Calculated properties

HSE06 gives an oxygen vacancy defect next to interstitial hydrogen in β-Ga₂O₃ (O site with 3 Ga ligands, mean bond length 1.91 Å, net spin moment 1 μB when the charge is +2 and 0 μB when it is +1, metastable geometry at charge +1) (remark: one charge is never the lowest (negative U); the pair isn't bound at some charges; such energies were too low in their lab check) a vertical emission energy for radiative capture of an electron by the defect in charge state +2 of 0.80 eV and a Franck-Condon photoionization energy for electron release from charge +1 of 3.34 eV.
DD-r2SCAN gives interstitial Li in monoclinic HfO2 (space group P21/c) (net spin 1 μB at charge 0 and 0 μB at charge -1) (remark: one charge is never the lowest (negative U); the host also self-traps holes; such values missed their lab check) a classical (Franck-Condon) emission energy for radiative hole capture at charge -1 of 5.06 eV.
HSE06 gives Au on Si's site in 4H-SiC (space group P63mc) (on the hexagonal site of Si, net spin 1 μB at charge -2 and 0 μB at charge -3) (remark: such energies were too low in their lab check) a vertical emission energy for radiative capture of an electron by the defect in charge state -2 of 0.22 eV, a Franck-Condon photoionization energy for electron release from charge -3 of 0.73 eV, a classical (Franck-Condon) emission energy for radiative hole capture at charge -3 of 2.41 eV and an E_opt (vertical), hole photoionization to the valence band from charge -2 of 2.92 eV.
HSE06 predicts that interstitial carbon in alpha-Al₂O₃ (spin state with total moment 1 μB for defect charge +3 and 0 μB for defect charge +2) (remark: the same atoms are lower as another defect; such energies were too low in their lab check) has a vertical emission energy for radiative capture of an electron by the defect in charge state +3 of 3.00 eV, a Franck-Condon photoionization energy for electron release from charge +2 of 8.08 eV and an E_opt (vertical), hole photoionization to the valence band from charge +3 of 5.12 eV.
r²SCAN predicts that an oxygen vacancy defect in hexagonal La₂O₃ (O site with 6 La ligands, mean bond length 2.73 Å, net spin moment 0 μB when the charge is +2 and 1 μB when it is +1, metastable geometry at charge +2) (remark: such energies were too low in their lab check) has a vertical emission energy for radiative capture of an electron by the defect in charge state +2 of 0.91 eV and a Franck-Condon photoionization energy for electron release from charge +1 of 2.64 eV.
DD-r2SCAN gives a rhenium dopant on a silicon site in low quartz (SiO₂) (spin state with total moment 1 μB for defect charge +2 and 2 μB for defect charge +1) (remark: such values missed their lab check) a vertical emission energy for radiative capture of an electron by the defect in charge state +2 of 6.47 eV, a Franck-Condon photoionization energy for electron release from charge +1 of 9.23 eV, a classical (Franck-Condon) emission energy for radiative hole capture at charge +1 of 1.35 eV and an E_opt (vertical), hole photoionization to the valence band from charge +2 of 4.11 eV.
DD-r2SCAN predicts that a silicon dopant on a gallium site next to an oxygen vacancy defect in ZnGaInO₄ (space group P2/m, monoclinic) (ordered cation arrangement, at the O site with 2 Ga and 2 Zn nearest neighbours, mean distance 1.99 Å, net magnetization 1 μB in charge state +2 and 0 μB in charge state +1, metastable structure in charge state +2) (remark: one charge is never the lowest (negative U); the pair isn't bound at some charges; such values missed their lab check) has a vertical emission energy for radiative capture of an electron by the defect in charge state +2 of 0.48 eV, a Franck-Condon photoionization energy for electron release from charge +1 of 3.11 eV, a classical (Franck-Condon) emission energy for radiative hole capture at charge +1 of 0.97 eV and an E_opt (vertical), hole photoionization to the valence band from charge +2 of 3.61 eV.
HISS gives substitutional indium in diamond cubic Si (space group Fd3̄m, cubic) (spin state with total moment 1 μB for defect charge 0 and 0 μB for defect charge -1) (remark: such values missed their lab check) a vertical emission energy for radiative capture of an electron by the defect in charge state 0 of 1.04 eV and an E_opt (vertical), hole photoionization to the valence band from charge 0 of 0.38 eV.
DD-r2SCAN gives a bismuth dopant on an indium site in c-In₂O₃ (In site with 6 O ligands, mean bond length 2.19 Å, net spin moment 0 μB when the charge is +2 and 1 μB when it is +1, metastable geometry at charge +2) (remark: the host also self-traps holes; such values missed their lab check) a classical (Franck-Condon) emission energy for radiative hole capture at charge +1 of 1.11 eV.
HISS predicts that an arsenic dopant on a nitrogen site next to interstitial hydrogen in alpha-GaN (spin magnetic moments of 1 and 0 μB in charge states 0 and -1, respectively, metastable in charge state 0) (remark: one charge is never the lowest (negative U); such values missed their lab check) has a vertical emission energy for radiative capture of an electron by the defect in charge state 0 of 0.94 eV, a Franck-Condon photoionization energy for electron release from charge -1 of 2.69 eV, a classical (Franck-Condon) emission energy for radiative hole capture at charge -1 of 1.37 eV and an E_opt (vertical), hole photoionization to the valence band from charge 0 of 3.12 eV.
r²SCAN predicts that a titanium dopant on a gallium site in zinc-blende GaAs (spin state with total moment 1 μB for defect charge 0 and 2 μB for defect charge -1) (remark: one charge would lose its carrier to a band; such energies were too low in their lab check) has a classical (Franck-Condon) emission energy for radiative hole capture at charge -1 of 0.92 eV.
DD-r2SCAN predicts that B on Si's site next to a vacancy of Ge in zinc-blende SiGe (space group F-43m) (an ordered alloy, net spin 1 μB at charge 0 and 0 μB at charge -1) (remark: the same atoms are lower as another defect; the spin is unsure; a lower electronic state was found; such values missed their lab check) has a vertical emission energy for radiative capture of an electron by the defect in charge state 0 of 0.31 eV, a Franck-Condon photoionization energy for electron release from charge -1 of 0.87 eV, a classical (Franck-Condon) emission energy for radiative hole capture at charge -1 of 0.23 eV and an E_opt (vertical), hole photoionization to the valence band from charge 0 of 0.79 eV.
DD-r2SCAN gives a vacancy of Zn in wurtzite ZnO (space group P63mc) (net spin 3 μB at charge +1 and 2 μB at charge 0) (remark: such values missed their lab check) a vertical emission energy for radiative capture of an electron by the defect in charge state +1 of 1.56 eV, a Franck-Condon photoionization energy for electron release from charge 0 of 3.25 eV, a classical (Franck-Condon) emission energy for radiative hole capture at charge 0 of 0.10 eV and an E_opt (vertical), hole photoionization to the valence band from charge +1 of 1.79 eV.
HSE06 gives a vacancy of Al in wurtzite AlN (space group P63mc) (net spin 1 μB at charge -2 and 0 μB at charge -3, in a metastable form at charge -2) (remark: such energies were too low in their lab check) a vertical emission energy for radiative capture of an electron by the defect in charge state -2 of 1.96 eV, a Franck-Condon photoionization energy for electron release from charge -3 of 3.44 eV, a classical (Franck-Condon) emission energy for radiative hole capture at charge -3 of 2.15 eV and an E_opt (vertical), hole photoionization to the valence band from charge -2 of 3.63 eV.
HSE06 gives a sulfur dopant on a nitrogen site in β-Si₃N₄ (N site with 3 Si ligands, mean bond length 1.74 Å, net spin moment 1 μB when the charge is -2 and 0 μB when it is -3, metastable geometry at charge -2) (remark: it has rearranged away from the named sites; one charge is never the lowest (negative U); such energies were too low in their lab check) a vertical emission energy for radiative capture of an electron by the defect in charge state -2 of 0.27 eV, a Franck-Condon photoionization energy for electron release from charge -3 of 2.79 eV, a classical (Franck-Condon) emission energy for radiative hole capture at charge -3 of 2.98 eV and an E_opt (vertical), hole photoionization to the valence band from charge -2 of 5.50 eV.
DD-r2SCAN gives Te on O's site in monoclinic ZrO2 (space group P21/c) (on the O site with 3 Zr neighbours at a mean 2.09 Å, net spin 0 μB at charge +2 and 1 μB at charge +1, in a metastable form at charge +1) (remark: it has rearranged away from the named sites; one charge is never the lowest (negative U); the host also self-traps holes; such values missed their lab check) a classical (Franck-Condon) emission energy for radiative hole capture at charge +1 of 2.03 eV and an E_opt (vertical), hole photoionization to the valence band from charge +2 of 5.27 eV.